Crystal, Symmetry, Case, Functional, Remark, Computed band gap [eV]
PtHfS₄, "P2/m, no. 10", under biaxial strain of +0.8% in the (001) plane, PBE0+D3(BJ), -, 2.0
NiPdFe₂, "P3m1, no. 156", -, DFT-PBEsol, -, 0.0
Al₃BN₄, "Pm, no. 6", under an applied pressure of 8 GPa, GW (G0W0@PBEsol), -, 5.9
ZrSnS2Se2, P3m1, on the lattice of TiSnS2Se2, DFT (LDA), doubtful: the gap is so narrow that the bands may be crossed or inverted, 0.1